monoclinic (P21/c) Hf0.75Zr0.25O2 with uncompensated vacancies on 3.12% of the O sites, stress-free, one quasi-random Hf24Zr8O62 cell
functional: PBEsol
remark: not checked against measurements
shortest edge of the pseudocubic cell: 5.096 Å
middle edge of the pseudocubic cell: 5.189 Å
longest edge of the pseudocubic cell: 5.256 Å

monoclinic HfO2, space group P21/c, with Si substituted on 6.25% of the cation sublattice, polar-phase (111) in-plane lattice, ε∥ = -3%, this phase in its lowest-energy epitaxial orientation, single quasirandom Hf30Si2O64 supercell
functional: PBEsol
remark: not checked against measurements; the monoclinic phase is strongly distorted
shortest edge of the pseudocubic cell: 4.982 Å
middle edge of the pseudocubic cell: 5.111 Å
longest edge of the pseudocubic cell: 5.324 Å

Fe-doped monoclinic Hf0.5Zr0.5O2 (P21/c) with Fe on 12.5% of cation sites and charge-compensating vacancies on 3.12% of O sites, cell and ions relaxed to zero stress, single Hf14Zr14Fe4O62 SQS cell
functional: r2SCAN+rVV10
remark: not checked against measurements
shortest edge of the pseudocubic cell: 5.104 Å
middle edge of the pseudocubic cell: 5.161 Å
longest edge of the pseudocubic cell: 5.289 Å

tetragonal (P42/nmc) Hf0.5Zr0.5O2 with Si on 6.25% of the cation sites, clamped to the polar phase's (001) plane at -1% biaxial strain, in its own lowest orientation, one quasi-random Hf15Zr15Si2O64 cell
functional: r2SCAN+rVV10
remark: not checked against measurements; the tetragonal cell is distorted, and is tetragonal only on average
shortest edge of the pseudocubic cell: 4.973 Å
middle edge of the pseudocubic cell: 5.073 Å
longest edge of the pseudocubic cell: 5.241 Å

Nd-doped monoclinic HfO2 (P21/c) with Nd on 6.25% of cation sites and charge-compensating vacancies on 1.56% of O sites, cell and ions relaxed to zero stress, single Hf30Nd2O63 SQS cell
functional: r2SCAN
remark: not checked against measurements
shortest edge of the pseudocubic cell: 5.139 Å
middle edge of the pseudocubic cell: 5.218 Å
longest edge of the pseudocubic cell: 5.311 Å

P21/c Hf0.5Zr0.5O2, polar-phase (111) in-plane lattice, ε∥ = -1%, this phase in its lowest-energy epitaxial orientation, single quasirandom Hf16Zr16O64 supercell
functional: PBEsol
remark: not checked against measurements; the monoclinic phase is strongly distorted
shortest edge of the pseudocubic cell: 5.055 Å
middle edge of the pseudocubic cell: 5.164 Å
longest edge of the pseudocubic cell: 5.369 Å

monoclinic (P21/c) Hf0.5Zr0.5O2 with La on 6.25% and Si on 3.12% of cation sites and compensating vacancies on 1.56% of O sites, cell and ions relaxed to zero stress, single Zr15Hf14La2SiO63 SQS cell
functional: PBEsol
remark: not checked against measurements
shortest edge of the pseudocubic cell: 5.167 Å
middle edge of the pseudocubic cell: 5.214 Å
longest edge of the pseudocubic cell: 5.327 Å

antipolar Pbca ZrO2 co-doped with 6.25% Al and 6.25% Ga on the cation sublattice and charge-compensated by 3.12% vacancies on the O sublattice, cell and ions relaxed to zero stress, single Zr28Al2Ga2O62 SQS cell
functional: LDA
remark: not checked against measurements
shortest edge of the pseudocubic cell: 4.986 Å
middle edge of the pseudocubic cell: 5.011 Å
longest edge of the pseudocubic cell: 5.138 Å

t-phase (P42/nmc) Hf0.5Zr0.5O2 with Y and Ti dopants on 6.25% and 3.12% of the cation sites and compensating vacancies on 1.56% of the O sublattice, cell and ions relaxed to zero stress, single Zr15Hf14Y2TiO63 SQS cell
functional: r2SCAN+rVV10
remark: not checked against measurements
shortest edge of the pseudocubic cell: 5.081 Å
middle edge of the pseudocubic cell: 5.082 Å
longest edge of the pseudocubic cell: 5.159 Å

tetragonal P42/nmc ZrO2 with Pb substituting 9.38% of the cation sites and charge-compensating vacancies on 4.69% of the O sites, cell and ions relaxed to zero stress, single Zr29Pb3O61 SQS cell
functional: r2SCAN
remark: not checked against measurements; the tetragonal cell is distorted, and is tetragonal only on average
shortest edge of the pseudocubic cell: 5.145 Å
middle edge of the pseudocubic cell: 5.147 Å
longest edge of the pseudocubic cell: 5.219 Å

oxygen-deficient HfO2 in the antipolar Pbca phase, with 3.12% of oxygen sites empty and no charge compensation, coherent with the polar phase's (111) plane at -2% biaxial strain, in its own energetically preferred orientation, Hf32O62 simulation cell
functional: LDA
remark: not checked against measurements
shortest edge of the pseudocubic cell: 4.915 Å
middle edge of the pseudocubic cell: 4.941 Å
longest edge of the pseudocubic cell: 5.139 Å

tetragonal P42/nmc Hf0.5Zr0.5O2 with Be substituting 3.12% of the cation sites and charge-compensating vacancies on 1.56% of the O sites, polar-phase (111) in-plane lattice, ε∥ = 0%, this phase in its lowest-energy epitaxial orientation, single quasirandom Zr16Hf15BeO63 supercell
functional: r2SCAN
remark: not checked against measurements; the tetragonal cell is distorted, and is tetragonal only on average
shortest edge of the pseudocubic cell: 5.081 Å
middle edge of the pseudocubic cell: 5.110 Å
longest edge of the pseudocubic cell: 5.175 Å

monoclinic ZrO2, space group P21/c, with Ce substituted on 6.25% of the cation sublattice, cell and ions relaxed to zero stress, single Zr30Ce2O64 SQS cell
functional: LDA
shortest edge of the pseudocubic cell: 5.115 Å
middle edge of the pseudocubic cell: 5.201 Å
longest edge of the pseudocubic cell: 5.263 Å

monoclinic ZrO2, space group P21/c, with Te substituted on 6.25% of the cation sublattice, cell and ions relaxed to zero stress, single Zr30Te2O64 SQS cell
functional: r2SCAN
remark: not checked against measurements
shortest edge of the pseudocubic cell: 5.176 Å
middle edge of the pseudocubic cell: 5.227 Å
longest edge of the pseudocubic cell: 5.362 Å

ZrO2, tetragonal, S.G. P42/nmc, cation sites 3.12% Y and 3.12% Nb, cell and ions relaxed to zero stress, single Zr30YNbO64 SQS cell
functional: PBEsol
remark: not checked against measurements
shortest edge of the pseudocubic cell: 5.072 Å
middle edge of the pseudocubic cell: 5.077 Å
longest edge of the pseudocubic cell: 5.183 Å

monoclinic HfO2, space group P21/c, with Sc on 9.38% and P on 9.38% of cation sites, cell and ions relaxed to zero stress, single Hf26Sc3P3O64 SQS cell
functional: LDA
remark: not checked against measurements
shortest edge of the pseudocubic cell: 5.029 Å
middle edge of the pseudocubic cell: 5.093 Å
longest edge of the pseudocubic cell: 5.249 Å

Ge-substituted Pbca ZrO2 (antipolar orthorhombic), Ge/(all cations) = 6.25%, polar-phase (001) in-plane lattice, ε∥ = +3%, this phase in its lowest-energy epitaxial orientation, single quasirandom Zr30Ge2O64 supercell
functional: PBEsol
remark: not checked against measurements
shortest edge of the pseudocubic cell: 4.885 Å
middle edge of the pseudocubic cell: 5.184 Å
longest edge of the pseudocubic cell: 5.437 Å

antipolar orthorhombic (Pbca) Hf0.5Zr0.5O2 doped with 6.25 cat.% Sc, charge-compensated by oxygen vacancies on 1.56% of the O sites, polar-phase (111) in-plane lattice, ε∥ = -1%, this phase in its lowest-energy epitaxial orientation, single quasirandom Hf15Zr15Sc2O63 supercell
functional: r2SCAN+rVV10
remark: not checked against measurements
shortest edge of the pseudocubic cell: 4.996 Å
middle edge of the pseudocubic cell: 5.067 Å
longest edge of the pseudocubic cell: 5.211 Å

cation-anion co-doped m-ZrO2 (P21/c), Sc on 6.25% of cation sites, F on 3.12% of anion sites, cell and ions relaxed to zero stress, single Zr30Sc2O62F2 SQS cell
functional: r2SCAN+rVV10
remark: not checked against measurements
shortest edge of the pseudocubic cell: 5.136 Å
middle edge of the pseudocubic cell: 5.216 Å
longest edge of the pseudocubic cell: 5.303 Å

antipolar orthorhombic (Pbca) Hf0.5Zr0.5O2 doped with 18.8 cat.% In, charge-compensated by oxygen vacancies on 4.69% of the O sites, cell and ions relaxed to zero stress, single Hf13Zr13In6O61 SQS cell
functional: r2SCAN+rVV10
remark: not checked against measurements
shortest edge of the pseudocubic cell: 5.053 Å
middle edge of the pseudocubic cell: 5.100 Å
longest edge of the pseudocubic cell: 5.209 Å

tetragonal (P42/nmc) HfO2 with Mg on 3.12% of the cation sites and compensating vacancies on 1.56% of the O sites, clamped to the polar phase's (001) plane at 0% biaxial strain, in its own lowest orientation, one quasi-random Hf31MgO63 cell
functional: LDA
remark: not checked against measurements; the tetragonal cell is distorted, and is tetragonal only on average
shortest edge of the pseudocubic cell: 4.975 Å
middle edge of the pseudocubic cell: 5.019 Å
longest edge of the pseudocubic cell: 5.174 Å

monoclinic ZrO2, space group P21/c, with Ge substituted on 6.25% of the cation sublattice, cell and ions relaxed to zero stress, single Zr30Ge2O64 SQS cell
functional: r2SCAN+rVV10
remark: not checked against measurements
shortest edge of the pseudocubic cell: 5.126 Å
middle edge of the pseudocubic cell: 5.151 Å
longest edge of the pseudocubic cell: 5.350 Å

ZrO2, tetragonal, S.G. P42/nmc, cation sites 6.25% Al and 6.25% Ta, cell and ions relaxed to zero stress, single Zr28Al2Ta2O64 SQS cell
functional: PBEsol
remark: not checked against measurements
shortest edge of the pseudocubic cell: 5.046 Å
middle edge of the pseudocubic cell: 5.053 Å
longest edge of the pseudocubic cell: 5.220 Å

polar orthorhombic (Pca21) HfO2 with Ti on 6.25% of the cation sites, clamped to the polar phase's (111) plane at 0% biaxial strain, in its own lowest orientation, one quasi-random Hf30Ti2O64 cell
functional: r2SCAN
remark: not checked against measurements
shortest edge of the pseudocubic cell: 5.009 Å
middle edge of the pseudocubic cell: 5.043 Å
longest edge of the pseudocubic cell: 5.244 Å

antipolar orthorhombic (Pbca) ZrO2 with Sb on 18.8% of the cation sites and compensating vacancies on 4.69% of the O sites, stress-free, one quasi-random Zr26Sb6O61 cell
functional: LDA
remark: not checked against measurements; a more distorted form of the stress-free antipolar phase is lower
shortest edge of the pseudocubic cell: 5.035 Å
middle edge of the pseudocubic cell: 5.082 Å
longest edge of the pseudocubic cell: 5.239 Å

tetragonal P42/nmc ZrO2 with Y substituting 6.25% of the cation sites and charge-compensating vacancies on 1.56% of the O sites, polar-phase (111) in-plane lattice, ε∥ = +2%, this phase in its lowest-energy epitaxial orientation, single quasirandom Zr30Y2O63 supercell
functional: r2SCAN+rVV10
remark: not checked against measurements; the tetragonal cell is distorted, and is tetragonal only on average
shortest edge of the pseudocubic cell: 5.130 Å
middle edge of the pseudocubic cell: 5.139 Å
longest edge of the pseudocubic cell: 5.244 Å

tetragonal P42/nmc ZrO2 with Er substituting 6.25% of the cation sites and charge-compensating vacancies on 1.56% of the O sites, polar-phase (111) in-plane lattice, ε∥ = -2%, this phase in its lowest-energy epitaxial orientation, single quasirandom Zr30Er2O63 supercell
functional: r2SCAN
remark: not checked against measurements; the tetragonal cell is distorted, and is tetragonal only on average
shortest edge of the pseudocubic cell: 5.094 Å
middle edge of the pseudocubic cell: 5.104 Å
longest edge of the pseudocubic cell: 5.227 Å

tetragonal (P42/nmc) ZrO2 with Ca on 6.25% of the cation sites and W on 6.25% of the cation sites, stress-free, one quasi-random Zr28Ca2W2O64 cell
functional: r2SCAN+rVV10
remark: not checked against measurements
shortest edge of the pseudocubic cell: 5.094 Å
middle edge of the pseudocubic cell: 5.105 Å
longest edge of the pseudocubic cell: 5.230 Å

Sn-substituted Pbca ZrO2 (antipolar orthorhombic), Sn/(all cations) = 25%, cell and ions relaxed to zero stress, single Zr24Sn8O64 SQS cell
functional: LDA
remark: not checked against measurements
shortest edge of the pseudocubic cell: 4.985 Å
middle edge of the pseudocubic cell: 5.032 Å
longest edge of the pseudocubic cell: 5.198 Å

cation-anion co-doped m-Hf0.5Zr0.5O2 (P21/c), Ga on 6.25% of cation sites, F on 3.12% of anion sites, cell and ions relaxed to zero stress, single Hf15Zr15Ga2O62F2 SQS cell
functional: HSE06
remark: not checked against measurements
shortest edge of the pseudocubic cell: 5.135 Å
middle edge of the pseudocubic cell: 5.157 Å
longest edge of the pseudocubic cell: 5.328 Å

monoclinic ZrO2, space group P21/c, with Ce substituted on 6.25% of the cation sublattice, polar-phase (111) in-plane lattice, ε∥ = +3%, this phase in its lowest-energy epitaxial orientation, single quasirandom Zr30Ce2O64 supercell
functional: PBEsol
remark: not checked against measurements
shortest edge of the pseudocubic cell: 5.012 Å
middle edge of the pseudocubic cell: 5.168 Å
longest edge of the pseudocubic cell: 5.376 Å

antipolar Pbca phase of HfO2 with 6.25% cation-site Ta and 3.12% anion-site N substitution, cell and ions relaxed to zero stress, single Hf30Ta2O62N2 SQS cell
functional: r2SCAN+rVV10
remark: not checked against measurements
shortest edge of the pseudocubic cell: 4.985 Å
middle edge of the pseudocubic cell: 5.046 Å
longest edge of the pseudocubic cell: 5.212 Å